Simulation summary

Compound, System, Method, ∠(Br–Sn–I)_max [degrees]
gaseous SnBr3I⁻, "doublet, anion of: tribromoiodotin", ωB97X-D3(BJ), 139